DFT results

r2SCAN+rVV10 run on a free-standing (100) film of 6 cation layers cut from polar orthorhombic (Pca21) HfO2, polar axis c, 1×2 cell, bare, doped with 1 N for O and 1 F for O per 51 Å² cell, dopants in the second cation layer (remark: not checked against measurements; the doped film is only metastable) finished: shortest interatomic distance between F and N = 2.87 Å, mean change in the vectors of bonds distant from the dopant sites = 0.01 Å